HfZr2C3 (No. 71) by SevenNet-0 (machine-learned potential) → enthalpy of formation -0.91 eV per atom
rock-salt MgSe (Fm-3m), Sb substituting for Se, 1 in 16 by PBE+D3(BJ) → calculated largest spacing between adjacent energy levels near the Fermi level 0.987 eV, calculated HOMO-LUMO gap 0.000 eV; vs experimental value: undoped MgSe (zinc blende, F-43m): band gap 4.05 eV (300 K)
NiPtAg6Cu8 (Pm) by EAM (force field) → K0 116 GPa
orthorhombic tridymite (SiO2) (No. 20), (110) surface, 13.2 Å film by HSEsol → electron affinity (EA) 4.55 eV; vs experimental value: SiO2 (phase not stated): electron affinity 0.9 eV
Sn2GeSi (No. 156), point defect V_Sn× (next to 4 Sn), 32-atom cell by DFT (PBEsol) → density of electronic states g(E) within roughly 0.4 eV on either side of the Fermi level 0.263 states/eV per atom
SiGe (Pmna), (100) surface, 7.9 Å film, hydrogen-capped by DFT (LDA) (remark: doubtful: it includes the strain energy of another functional's geometry) → γ (relative to bulk and molecular H2) 0.185 J m-2
WSSe (R3m), sheet, 2 layers by HSE06@PBE (remark: doubtful) → electron affinity (EA) 2.97 eV
TaWMoP3 (No. 156) by DFT (r2SCAN) → a 3.259 Å, c 9.703 Å
ZrO2 (No. 137), (100) surface, 7.2 Å film by HSE03 (remark: doubtful: the cells may differ in a second way, such as a distortion that only some of them made, so their differences needn't come from the stated change) → calculated smallest valence-to-conduction band gap at the same k-point 4.893 eV; vs experimental value: ZrO2 (tetragonal, P42/nmc): smallest direct gap 5.87 eV (film, nanostructure, 5 nm layers in Al2O3 nanolaminate, Al2O3 absorption subtracted, optical transmission and reflection)
tetragonal BiOI (No. 129), 2D sheet, 1 layer by rev-vdW-DF2 → effective mass of electrons 0.18 m_e
IrCo3Si4 (No. 146), point defect Pt_Ir, 1 in 4 by WC → calculated HOMO-LUMO gap 0.000 eV
GdN (No. 225), (001) surface, 14.8 Å film by DFT (PBEsol) → surface energy σ 1.00 J m-2